Relaxed structures from a DFT study of Pt at the Σ11 (113)[1-10] symmetric tilt grain boundary in fcc Cu

They can include metastable forms and reference structures, such as a clean host or a free molecule. Learned potentials proposed many of the starting structures, and made any amorphous part.

A slab (Cu175Pt), relaxed in r2SCAN with the first 24 atoms held:
176
Lattice="5.0567 -8.3857 0 5.0567 8.3857 0 0 0 35.59" pbc="T T F"
Cu 3.157 -3.975 16.061
Cu 5.686 -3.975 16.061
Cu 1.893 0.218 16.061
Cu 4.422 0.218 16.061
Cu 6.95 0.218 16.061
Cu 9.479 0.218 16.061
Cu 3.157 4.411 16.061
Cu 5.686 4.411 16.061
Cu 5.686 -6.247 17.254
Cu 1.893 -2.054 17.254
Cu 4.422 -2.054 17.254
Cu 6.95 -2.054 17.254
Cu 3.158 2.139 17.254
Cu 5.686 2.139 17.254
Cu 8.214 2.139 17.254
Cu 4.422 6.332 17.254
Cu 3.157 -3.977 18.452
Cu 5.686 -3.977 18.452
Cu 1.893 0.216 18.452
Cu 4.422 0.216 18.452
Cu 6.95 0.216 18.452
Cu 9.479 0.216 18.452
Cu 3.157 4.409 18.452
Cu 5.686 4.409 18.452
Cu 4.448 -4.371 6.506
Cu 6.976 -4.371 6.505
Cu 0.655 -0.178 6.506
Cu 3.184 -0.178 6.505
Cu 5.712 -0.178 6.505
Cu 8.241 -0.178 6.505
Cu 4.448 4.014 6.506
Cu 6.976 4.015 6.506
Cu 4.448 -6.658 7.43
Cu 3.184 -2.465 7.43
Cu 5.712 -2.465 7.43
Cu 8.241 -2.465 7.43
Cu 1.92 1.727 7.43
Cu 4.448 1.727 7.43
Cu 6.976 1.727 7.43
Cu 5.712 5.92 7.43
Cu 3.182 -4.777 8.559
Cu 5.71 -4.777 8.559
Cu 1.918 -0.584 8.559
Cu 4.446 -0.584 8.558
Cu 6.974 -0.584 8.559
Cu 9.503 -0.584 8.558
Cu 3.182 3.608 8.559
Cu 5.71 3.608 8.559
Cu 5.707 -7.045 9.623
Cu 1.915 -2.852 9.623
Cu 4.443 -2.852 9.623
Cu 6.971 -2.852 9.623
Cu 3.179 1.341 9.623
Cu 5.707 1.341 9.623
Cu 8.236 1.341 9.623
Cu 4.443 5.533 9.623
Cu 4.439 -5.135 10.709
Cu 6.968 -5.135 10.709
Cu 0.647 -0.942 10.709
Cu 3.175 -0.942 10.709
Cu 5.703 -0.942 10.709
Cu 8.232 -0.942 10.709
Cu 4.439 3.25 10.709
Cu 6.968 3.251 10.709
Cu 3.17 -3.225 11.781
Cu 5.699 -3.225 11.781
Cu 1.906 0.968 11.781
Cu 4.434 0.968 11.781
Cu 6.963 0.967 11.781
Cu 9.491 0.968 11.781
Cu 3.17 5.16 11.781
Cu 5.699 5.16 11.781
Cu 5.695 -5.515 12.87
Cu 1.902 -1.323 12.869
Cu 4.431 -1.323 12.87
Cu 6.959 -1.323 12.87
Cu 3.166 2.87 12.87
Cu 5.695 2.87 12.87
Cu 8.223 2.87 12.87
Cu 4.431 7.063 12.87
Cu 4.427 -3.605 13.928
Cu 6.955 -3.605 13.928
Cu 0.634 0.588 13.928
Cu 3.163 0.588 13.928
Cu 5.691 0.588 13.928
Cu 8.219 0.588 13.928
Cu 4.427 4.781 13.928
Cu 6.955 4.781 13.927
Cu 4.425 -5.893 15.046
Cu 3.161 -1.7 15.046
Cu 5.689 -1.7 15.046
Cu 8.218 -1.7 15.046
Cu 1.897 2.493 15.046
Cu 4.425 2.493 15.046
Cu 6.953 2.493 15.046
Cu 5.69 6.686 15.046
Cu 4.425 -5.895 19.461
Cu 3.161 -1.702 19.461
Cu 5.689 -1.702 19.46
Cu 8.218 -1.702 19.46
Cu 1.896 2.491 19.461
Cu 4.425 2.491 19.462
Cu 6.954 2.492 19.463
Cu 5.689 6.684 19.462
Cu 4.429 -3.606 20.587
Cu 6.957 -3.606 20.587
Cu 0.636 0.587 20.587
Cu 3.164 0.588 20.587
Cu 5.693 0.588 20.587
Cu 8.22 0.587 20.587
Cu 4.428 4.779 20.587
Cu 6.957 4.78 20.587
Cu 5.696 -5.517 21.636
Cu 1.903 -1.325 21.634
Cu 4.432 -1.324 21.634
Cu 6.959 -1.324 21.634
Cu 3.166 2.869 21.636
Cu 5.694 2.868 21.636
Cu 8.226 2.868 21.636
Cu 4.43 7.062 21.634
Cu 3.171 -3.228 22.734
Cu 5.699 -3.226 22.734
Cu 1.906 0.967 22.735
Cu 4.435 0.967 22.735
Cu 6.963 0.967 22.735
Cu 9.491 0.966 22.734
Cu 3.17 5.16 22.734
Cu 5.698 5.158 22.733
Cu 4.443 -5.134 23.803
Cu 6.967 -5.131 23.804
Cu 0.646 -0.943 23.794
Cu 3.174 -0.943 23.794
Cu 5.704 -0.941 23.798
Cu 8.23 -0.941 23.798
Cu 4.435 3.252 23.804
Cu 6.967 3.25 23.796
Cu 5.708 -7.043 24.888
Cu 1.914 -2.853 24.885
Cu 4.444 -2.85 24.887
Cu 6.971 -2.846 24.886
Cu 3.178 1.342 24.888
Cu 5.707 1.343 24.888
Cu 8.235 1.344 24.888
Cu 4.442 5.536 24.887
Cu 3.182 -4.764 25.962
Cu 5.705 -4.763 25.969
Cu 1.917 -0.576 25.957
Cu 4.444 -0.569 25.959
Cu 6.975 -0.564 25.969
Cu 9.505 -0.568 25.959
Cu 3.189 3.621 25.968
Cu 5.711 3.62 25.961
Cu 4.446 -6.693 27.036
Cu 3.183 -2.499 27.035
Cu 5.701 -2.465 27.034
Cu 8.253 -2.467 27.033
Cu 1.92 1.667 27.042
Cu 4.452 1.691 27.036
Cu 6.977 1.703 27.034
Cu 5.714 5.885 27.034
Cu 4.41 -4.387 28.177
Cu 0.655 -0.208 28.155
Cu 3.188 -0.208 28.154
Cu 5.707 -0.17 28.167
Cu 8.25 -0.17 28.168
Cu 4.494 3.998 28.178
Cu 6.98 3.999 28.155
Pt 6.98 -4.375 28.251
Cu 5.676 -6.347 29.122
Cu 1.922 -2.107 29.09
Cu 4.449 -2.09 29.099
Cu 6.978 -2.021 29.123
Cu 3.225 2.039 29.123
Cu 5.728 2.09 29.102
Cu 8.23 2.091 29.102
Cu 4.45 6.294 29.097

A slab (Cu175Pt), relaxed in r2SCAN with the first 24 atoms held:
176
Lattice="5.0567 -8.3857 0 5.0567 8.3857 0 0 0 35.59" pbc="T T F"
Cu 3.157 -3.975 16.061
Cu 5.686 -3.975 16.061
Cu 1.893 0.218 16.061
Cu 4.422 0.218 16.061
Cu 6.95 0.218 16.061
Cu 9.479 0.218 16.061
Cu 3.157 4.411 16.061
Cu 5.686 4.411 16.061
Cu 5.686 -6.247 17.254
Cu 1.893 -2.054 17.254
Cu 4.422 -2.054 17.254
Cu 6.95 -2.054 17.254
Cu 3.158 2.139 17.254
Cu 5.686 2.139 17.254
Cu 8.214 2.139 17.254
Cu 4.422 6.332 17.254
Cu 3.157 -3.977 18.452
Cu 5.686 -3.977 18.452
Cu 1.893 0.216 18.452
Cu 4.422 0.216 18.452
Cu 6.95 0.216 18.452
Cu 9.479 0.216 18.452
Cu 3.157 4.409 18.452
Cu 5.686 4.409 18.452
Cu 4.448 -4.369 6.507
Cu 6.976 -4.369 6.507
Cu 0.656 -0.176 6.508
Cu 3.184 -0.176 6.507
Cu 5.712 -0.176 6.508
Cu 8.241 -0.176 6.508
Cu 4.448 4.016 6.508
Cu 6.976 4.017 6.508
Cu 4.448 -6.656 7.432
Cu 3.184 -2.464 7.431
Cu 5.713 -2.464 7.432
Cu 8.241 -2.464 7.432
Cu 1.92 1.729 7.431
Cu 4.448 1.729 7.432
Cu 6.976 1.729 7.432
Cu 5.712 5.922 7.431
Cu 3.182 -4.776 8.56
Cu 5.71 -4.776 8.56
Cu 1.918 -0.583 8.56
Cu 4.446 -0.583 8.56
Cu 6.974 -0.583 8.56
Cu 9.503 -0.583 8.56
Cu 3.182 3.61 8.56
Cu 5.71 3.61 8.56
Cu 5.708 -7.044 9.624
Cu 1.915 -2.851 9.624
Cu 4.443 -2.851 9.624
Cu 6.972 -2.851 9.625
Cu 3.179 1.342 9.624
Cu 5.707 1.342 9.624
Cu 8.236 1.341 9.624
Cu 4.443 5.534 9.624
Cu 4.439 -5.135 10.71
Cu 6.968 -5.135 10.709
Cu 0.647 -0.942 10.71
Cu 3.175 -0.942 10.71
Cu 5.704 -0.942 10.71
Cu 8.232 -0.942 10.71
Cu 4.439 3.251 10.71
Cu 6.968 3.251 10.71
Cu 3.17 -3.225 11.782
Cu 5.698 -3.225 11.782
Cu 1.906 0.968 11.783
Cu 4.434 0.968 11.782
Cu 6.963 0.968 11.782
Cu 9.491 0.968 11.782
Cu 3.17 5.161 11.782
Cu 5.698 5.161 11.782
Cu 5.695 -5.515 12.87
Cu 1.902 -1.323 12.871
Cu 4.43 -1.322 12.87
Cu 6.959 -1.323 12.871
Cu 3.166 2.87 12.87
Cu 5.695 2.871 12.871
Cu 8.223 2.871 12.871
Cu 4.431 7.063 12.871
Cu 4.427 -3.604 13.928
Cu 6.955 -3.605 13.928
Cu 0.634 0.588 13.928
Cu 3.163 0.588 13.929
Cu 5.691 0.588 13.928
Cu 8.22 0.588 13.928
Cu 4.427 4.781 13.928
Cu 6.955 4.781 13.928
Cu 4.425 -5.892 15.046
Cu 3.161 -1.7 15.046
Cu 5.689 -1.7 15.046
Cu 8.218 -1.7 15.046
Cu 1.897 2.493 15.046
Cu 4.425 2.493 15.045
Cu 6.953 2.493 15.047
Cu 5.689 6.686 15.046
Cu 4.426 -5.894 19.462
Cu 3.161 -1.702 19.461
Cu 5.691 -1.702 19.461
Cu 8.217 -1.702 19.461
Cu 1.897 2.491 19.464
Cu 4.424 2.492 19.462
Cu 6.954 2.492 19.458
Cu 5.688 6.684 19.461
Cu 4.43 -3.606 20.588
Cu 6.957 -3.605 20.589
Cu 0.636 0.587 20.586
Cu 3.165 0.587 20.585
Cu 5.694 0.587 20.585
Cu 8.221 0.587 20.585
Cu 4.428 4.78 20.588
Cu 6.957 4.78 20.587
Cu 5.696 -5.516 21.638
Cu 1.903 -1.324 21.632
Cu 4.434 -1.324 21.634
Cu 6.96 -1.323 21.638
Cu 3.168 2.869 21.638
Cu 5.697 2.868 21.63
Cu 8.224 2.868 21.63
Cu 4.429 7.061 21.636
Cu 3.171 -3.226 22.732
Cu 5.699 -3.224 22.739
Cu 1.908 0.966 22.73
Cu 4.438 0.968 22.731
Cu 6.964 0.966 22.733
Cu 9.49 0.967 22.732
Cu 3.171 5.162 22.739
Cu 5.699 5.159 22.732
Cu 4.435 -5.131 23.796
Cu 6.968 -5.131 23.8
Cu 0.644 -0.946 23.795
Cu 3.179 -0.947 23.795
Cu 5.704 -0.938 23.803
Cu 8.232 -0.937 23.803
Cu 6.968 3.249 23.792
Cu 4.444 3.254 23.795
Cu 5.692 -7.049 24.867
Cu 1.915 -2.858 24.885
Cu 4.441 -2.846 24.894
Cu 6.972 -2.842 24.893
Cu 3.196 1.335 24.866
Cu 5.712 1.342 24.889
Cu 8.233 1.343 24.889
Cu 4.446 5.541 24.894
Cu 3.178 -4.764 25.963
Cu 5.694 -4.736 25.961
Cu 1.92 -0.614 25.954
Cu 4.454 -0.574 25.974
Cu 6.976 -0.568 25.976
Cu 9.498 -0.573 25.975
Cu 3.202 3.648 25.96
Cu 5.717 3.62 25.963
Cu 3.19 -2.505 27.047
Cu 6.98 1.693 27.047
Cu 5.712 5.881 27.046
Cu 4.409 -6.69 27.055
Cu 5.716 -2.493 27.052
Cu 8.242 -2.493 27.052
Pt 1.925 1.692 27.085
Cu 4.495 1.694 27.055
Cu 4.437 -4.381 28.174
Cu 6.982 -4.353 28.217
Cu 0.635 -0.221 28.208
Cu 3.214 -0.221 28.208
Cu 5.724 -0.189 28.183
Cu 8.24 -0.189 28.183
Cu 4.47 4.002 28.173
Cu 6.982 3.992 28.159
Cu 1.924 -2.122 29.104
Cu 4.464 -2.111 29.108
Cu 6.98 -2.085 29.114
Cu 5.735 2.097 29.125
Cu 8.23 2.098 29.126
Cu 4.441 6.273 29.107
Cu 5.656 -6.264 29.174
Cu 3.252 2.121 29.174

A slab (Cu175Pt), relaxed in r2SCAN with the first 24 atoms held:
176
Lattice="5.0567 -8.3857 0 5.0567 8.3857 0 0 0 35.59" pbc="T T F"
Cu 3.157 -3.975 16.061
Cu 5.686 -3.975 16.061
Cu 1.893 0.218 16.061
Cu 4.422 0.218 16.061
Cu 6.95 0.218 16.061
Cu 9.479 0.218 16.061
Cu 3.157 4.411 16.061
Cu 5.686 4.411 16.061
Cu 5.686 -6.247 17.254
Cu 1.893 -2.054 17.254
Cu 4.422 -2.054 17.254
Cu 6.95 -2.054 17.254
Cu 3.158 2.139 17.254
Cu 5.686 2.139 17.254
Cu 8.214 2.139 17.254
Cu 4.422 6.332 17.254
Cu 3.157 -3.977 18.452
Cu 5.686 -3.977 18.452
Cu 1.893 0.216 18.452
Cu 4.422 0.216 18.452
Cu 6.95 0.216 18.452
Cu 9.479 0.216 18.452
Cu 3.157 4.409 18.452
Cu 5.686 4.409 18.452
Cu 4.448 -4.371 6.506
Cu 6.976 -4.371 6.506
Cu 0.655 -0.178 6.506
Cu 3.184 -0.178 6.506
Cu 5.712 -0.178 6.506
Cu 8.24 -0.178 6.506
Cu 4.448 4.015 6.506
Cu 6.976 4.015 6.506
Cu 4.448 -6.658 7.43
Cu 3.184 -2.465 7.43
Cu 5.712 -2.465 7.43
Cu 8.24 -2.465 7.43
Cu 1.92 1.728 7.43
Cu 4.448 1.728 7.43
Cu 6.976 1.728 7.43
Cu 5.712 5.921 7.43
Cu 3.182 -4.777 8.559
Cu 5.71 -4.777 8.559
Cu 1.917 -0.584 8.559
Cu 4.446 -0.584 8.559
Cu 6.974 -0.584 8.559
Cu 9.502 -0.584 8.559
Cu 3.182 3.609 8.559
Cu 5.71 3.609 8.559
Cu 5.707 -7.045 9.623
Cu 1.914 -2.852 9.623
Cu 4.443 -2.852 9.623
Cu 6.971 -2.852 9.623
Cu 3.179 1.341 9.623
Cu 5.707 1.341 9.623
Cu 8.236 1.341 9.623
Cu 4.443 5.534 9.623
Cu 4.439 -5.135 10.709
Cu 6.968 -5.135 10.709
Cu 0.647 -0.942 10.709
Cu 3.175 -0.942 10.709
Cu 5.703 -0.942 10.709
Cu 8.232 -0.942 10.709
Cu 4.439 3.251 10.709
Cu 6.968 3.251 10.709
Cu 3.17 -3.225 11.781
Cu 5.698 -3.225 11.782
Cu 1.906 0.968 11.781
Cu 4.434 0.968 11.781
Cu 6.963 0.968 11.781
Cu 9.491 0.968 11.781
Cu 3.17 5.16 11.781
Cu 5.698 5.16 11.781
Cu 5.695 -5.515 12.87
Cu 1.902 -1.323 12.87
Cu 4.43 -1.323 12.87
Cu 6.959 -1.323 12.87
Cu 3.166 2.87 12.87
Cu 5.695 2.87 12.87
Cu 8.223 2.87 12.87
Cu 4.43 7.063 12.87
Cu 4.427 -3.605 13.928
Cu 6.955 -3.605 13.928
Cu 0.634 0.588 13.928
Cu 3.163 0.588 13.928
Cu 5.691 0.588 13.928
Cu 8.219 0.588 13.928
Cu 4.427 4.781 13.928
Cu 6.955 4.781 13.928
Cu 4.425 -5.893 15.046
Cu 3.161 -1.7 15.046
Cu 5.689 -1.7 15.046
Cu 8.218 -1.7 15.046
Cu 1.897 2.493 15.046
Cu 4.425 2.493 15.046
Cu 6.953 2.493 15.046
Cu 5.689 6.686 15.046
Cu 4.425 -5.894 19.461
Cu 3.161 -1.702 19.461
Cu 5.689 -1.702 19.461
Cu 8.218 -1.702 19.461
Cu 1.897 2.491 19.462
Cu 4.425 2.491 19.462
Cu 6.953 2.491 19.462
Cu 5.689 6.684 19.462
Cu 4.429 -3.606 20.587
Cu 6.957 -3.606 20.587
Cu 0.636 0.587 20.586
Cu 3.165 0.587 20.587
Cu 5.693 0.587 20.588
Cu 8.221 0.588 20.587
Cu 4.428 4.779 20.587
Cu 6.957 4.78 20.587
Cu 5.696 -5.517 21.636
Cu 1.903 -1.324 21.634
Cu 4.432 -1.324 21.633
Cu 6.959 -1.325 21.634
Cu 3.167 2.868 21.636
Cu 5.696 2.868 21.635
Cu 8.225 2.869 21.636
Cu 4.431 7.061 21.635
Cu 3.171 -3.226 22.734
Cu 5.699 -3.226 22.735
Cu 1.907 0.966 22.732
Cu 4.436 0.967 22.736
Cu 6.963 0.967 22.736
Cu 9.491 0.965 22.733
Cu 3.17 5.159 22.734
Cu 5.699 5.158 22.734
Cu 4.439 -5.134 23.8
Cu 6.968 -5.134 23.8
Cu 0.647 -0.943 23.797
Cu 3.177 -0.942 23.797
Cu 5.704 -0.94 23.798
Cu 8.23 -0.942 23.797
Cu 6.968 3.25 23.798
Cu 4.439 3.25 23.798
Cu 5.708 -7.043 24.883
Cu 1.916 -2.852 24.886
Cu 4.444 -2.848 24.889
Cu 6.972 -2.847 24.889
Cu 3.179 1.343 24.889
Cu 5.707 1.344 24.893
Cu 8.237 1.344 24.889
Cu 4.443 5.534 24.886
Cu 3.184 -4.759 25.965
Cu 5.711 -4.756 25.962
Cu 1.922 -0.575 25.96
Cu 4.449 -0.569 25.965
Cu 6.974 -0.568 25.965
Cu 9.502 -0.575 25.96
Cu 3.18 3.626 25.965
Cu 5.71 3.624 25.96
Cu 4.436 -6.689 27.02
Cu 3.188 -2.495 27.038
Cu 5.713 -2.493 27.04
Cu 8.238 -2.495 27.038
Cu 1.932 1.697 27.019
Cu 4.446 1.702 27.042
Cu 6.98 1.702 27.042
Cu 5.713 5.894 27.034
Cu 4.435 -4.361 28.175
Cu 6.991 -4.361 28.175
Cu 0.658 -0.217 28.152
Cu 3.19 -0.181 28.16
Cu 5.715 -0.176 28.159
Cu 8.239 -0.181 28.16
Cu 4.454 4.007 28.154
Cu 6.973 4.007 28.154
Cu 1.927 -2.1 29.089
Cu 4.452 -2.073 29.093
Cu 6.976 -2.073 29.093
Cu 3.212 2.105 29.124
Cu 5.713 2.107 29.094
Cu 8.214 2.104 29.125
Cu 4.445 6.286 29.089
Pt 5.713 -6.309 29.181
